| Formula | Symmetry | Case | Functional | Remark | Surface energy σ [J m⁻²] |
|---|---|---|---|---|---|
| VRe4B3 | I4/mcm | (114) surface | GGA-PBEsol | - | 3.3 |
| HfOs2Al2 | I4/mmm | (0 0 1)-oriented surface | r²SCAN | - | 2.1 |
| NiZnAs | P-43m | (3 2 1)-oriented surface, without spin polarization | r²SCAN | - | 1.0 |
| Sc15VRu8OsPt7 | R3m | (20-25) surface | GGA-PBEsol | - | 2.1 |
| Sc5ZrN4 | P-3m1 | (10-13)-oriented surface | r2SCAN+rVV10 | - | 1.6 |
| Ga4SnGeS2 | I-4 | (1 0 1)-oriented surface | r²SCAN | - | 0.6 |
| LaNb3O9 | P212121 | (001) surface | r²SCAN | - | 0.9 |
| HfZr2S3 | P4/nmm | (0 0 1)-oriented surface | r2SCAN+rVV10 | - | 0.6 |
| Hf2Sb | I4/mmm | (1 1 0)-oriented surface | GGA-PBEsol | - | 1.5 |
| MgW2N4 | Pnnm | (2 1 0)-oriented surface | r²SCAN | - | 1.1 |
| LaZnPO | P4/nmm | (1 0 1)-oriented surface | r2SCAN+rVV10 | - | 1.1 |
| ScVRu2 | P4/mmm | (2 1 2)-oriented surface | r²SCAN | - | 2.5 |
| Ir6BeGa4Al | P21 | (101) surface | r²SCAN | - | 1.9 |
| Nb9B2N8 | P-6m2 | (20-23)-oriented surface | r²SCAN | - | 2.7 |
| Bi10PdO9Br10 | P-4 | (0 0 1)-oriented surface | r2SCAN+rVV10 | - | 0.2 |
| Na2ZnGeO4 | Pc | (0 1 0)-oriented surface | r²SCAN | - | 0.6 |
| pyrochlore Y2Ge2O7 | Fd-3m | (331) surface | r²SCAN | may be polar | 1.6 |
| Ba12Sr4Ca7GeMo8O48 | Cm | (1 1 0)-oriented surface | r²SCAN | - | 0.9 |
| Y2Co2BeSi | C2/m | (1 0 -1)-oriented surface | r²SCAN | - | 1.3 |
| Hf5Sb4 | P6_3/mcm | (10-10)-oriented surface | r²SCAN | - | 0.8 |
| ScCo2Ge | Fm-3m | (2 1 0)-oriented surface | r²SCAN | - | 2.0 |
| Li3In3SiTe4Se4 | P2 | (10-1) surface | r2SCAN+rVV10 | - | 0.5 |
| K3AgHgSb2 | Pc | (1 0 1)-oriented surface | r²SCAN | - | 0.2 |
| GeTe3 | P-3m1 | (21-31)-oriented surface | r2SCAN+rVV10 | - | 0.3 |
| cubic BAs | - | (1 1 0)-oriented surface | r2SCAN+rVV10 | - | 1.8 |
| In2Sn2O7 | Fd-3m | (3 3 1)-oriented surface | r²SCAN | - | 1.2 |
| Sr4Be4Ge19 | I-43m | (110) surface | r²SCAN | may be polar | 1.0 |
| Sr11P6O2 | P-4m2 | (2 0 1)-oriented surface | r²SCAN | may be polar | 0.8 |
| half-Heusler TiCoSn | - | (3 3 1)-oriented surface | r²SCAN | - | 1.6 |
| Al6ON5Cl | Cc | (510) surface | r2SCAN+rVV10 | perhaps lowered by a distortion | 1.5 |
| Sm5NiBi2 | Pbam | (2 0 1)-oriented surface, without spin polarization | r²SCAN | - | 0.9 |
| HfZnSi | Pnma | (0 1 1)-oriented surface | r²SCAN | - | 1.6 |